Calculations on interstitial vanadium in zircon ScVO4 with r2SCAN with HSE06 band edges (remark: further charges may be stable) yield a (2+/3+) thermodynamic transition level above the valence band edge of 2.42 eV.

With DFT-r2SCAN, we obtain for a nearest-neighbor v_Al–Mg_Al pair in rhombohedral LaAlO3 (remark: the host may rearrange around Mg_Al–v_Al(+2); the host may rearrange around Mg_Al–v_Al(0); a level of Mg_Al–v_Al may be missing) a (0/2+) thermodynamic transition level above the valence band edge of -0.14 eV.

With r2SCAN+rVV10 with HSE06 band edges, we obtain for Mg_Cu in sulvanite-type Cu3VTe4 (remark: further charges may be stable) an acceptor ionization energy (1−/0) of 0.69 eV and a (1−/0) thermodynamic transition level below the conduction band edge of 0.41 eV.

With DFT-HSE06, we obtain for Al_C in SiC (P3m1) (1c position, (x, y, z) = (2/3, 1/3, 0.95)) (remark: further charges may be stable) a (2+/3+) thermodynamic transition level above the valence band edge of 0.65 eV.

Calculations on Br on Se's site in AgCu2PSe4 (I-42m) with DFT-HSE06 (remark: further charges may be stable) yield an acceptor ionization energy (1−/0) of 0.58 eV and a (1−/0) thermodynamic transition level below the conduction band edge of 0.68 eV.

Calculations on Tm_Ca in CaBr2·6H2O (P321) with DFT-HSE06 (remark: 4f levels left out) yield a (1−/1+) thermodynamic transition level above the valence band edge of 3.58 eV and a (1−/1+) thermodynamic transition level below the conduction band edge of 1.79 eV.

With r2SCAN with HSE06 band edges, we obtain for Nb_Hf in Hf3O3N2 (Cm) (Wyckoff position 2a (0.73, 0, 0.88)) (remark: further charges may be stable) a (0/1+) thermodynamic transition level above the valence band edge of 3.34 eV, a donor ionization energy (0/1+) of 1.20 eV, an acceptor ionization energy (1−/0) of 3.54 eV, a (1−/0) thermodynamic transition level below the conduction band edge of 1.01 eV, a (3−/1−) thermodynamic transition level above the valence band edge of 4.08 eV and a (3−/1−) thermodynamic transition level below the conduction band edge of 0.47 eV.

With DFT-HSE06, we obtain for Sb on Sn's site in Ag2SnTeS2 (Imm2) a (0/1+) thermodynamic transition level above the valence band edge of 0.46 eV, a donor ionization energy (0/1+) of 0.48 eV, an acceptor ionization energy (1−/0) of 0.93 eV and a (1−/0) thermodynamic transition level below the conduction band edge of 0.01 eV.